First-principles data

Task: estimate the HSE06 hybrid DFT result for Co5B2P in Fmmm.
Answer: electronic density of states near the Fermi level (within about 0.4 eV) 0.193 states/eV per atom, near-E_F spin polarization -5.29 % and largest local magnetic moment (spin contribution) 1.670 Bohr magnetons